r2SCAN+rVV10 run on Na2ZnI4 (Pnma, orthorhombic) finished: compression modulus = 15 GPa